crystal  symmetry  functional  rigidity modulus [GPa]  Young modulus [GPa]
monoclinic FeNiGe₂P₆  C2  DFT (r2SCAN)  80  197
monoclinic TiV₂O₆  C2/m  r²SCAN+U  63  170
triclinic CuTiO₃ (copper(II) titanate)  P1̄  r²SCAN+U  69  179
tetragonal NaBa₄Be₂Zr₂B₆O₁₈ICl₂  P4₂nm  DFT (PBEsol)  25  66
Sn3As4  R-3m  DFT (PBEsol)  33  84
orthorhombic lanthanum orthochromite  -  DFT (r2SCAN)  98  250
monoclinic Hg₂Ni₃TeO₈  C2/m  r²SCAN+U  23  63
W3Mo  Pm-3n  r²SCAN+rVV10  140  364
trigonal TlNi₃ScHf₃Te₈  P3m1  DFT (r2SCAN)  14  35
cubic Zn₈TeSe₇  F4̄3m  DFT (r2SCAN)  29  76
triclinic WRe₂Te₄  P1̄  r²SCAN+rVV10  31  78
triclinic CdGa₃SnP₅  P1  r²SCAN+rVV10  45  114
monoclinic YC (yttrium monocarbide)  C2/m  DFT (r2SCAN)  23  61
CsIn5(TeO3)4I4Br4  P1  DFT (r2SCAN)  10  24
monoclinic Ag₂Al₂Se₃S  C2  DFT (r2SCAN)  18  49
triclinic NaDyF₄  P1  DFT (r2SCAN)  47  120
MgZn2Sb3  P21/c  DFT (r2SCAN)  25  62
orthorhombic MgAg₃  Pmmn  DFT (r2SCAN)  28  76
YSi9O2  P-3m1  DFT (r2SCAN)  66  165
inverse spinel nickel gallium oxide  Imma  r²SCAN+U  66  177
orthorhombic MgAl₂GeN₄  Cmc2₁  DFT (r2SCAN)  110  276
CoCrB2O6  C2/c  r²SCAN+U  173  428
trigonal Ag₂Mg₂CdTe₄  P3̄m1  r²SCAN+rVV10  17  46
orthorhombic NaAlSb₄  Pnma  r²SCAN+rVV10  16  40
rhombohedral Si₂Te₃ (silicon sesquitelluride)  R3̄m  r²SCAN+D4  12  32
rhombohedral SnGeS₂  R3m  DFT (r2SCAN)  8  22
tetragonal Mg₃InH₂  P4mm  DFT (r2SCAN)  28.8  72
tetragonal VOF₃ (vanadium trifluoride oxide)  I4₁/a  DFT (r2SCAN)  15  37
tetragonal Ba₂MgB₂N₄  I4̄2d  DFT (PBEsol)  17  46
trigonal CuNiSe₂  P3̄m1  DFT (r2SCAN)  21  59
tetragonal MgZn₂S₃  I4̄m2  r²SCAN+rVV10  29  76
monoclinic Sc₆ZrN₇  C2/m  DFT (r2SCAN)  173  411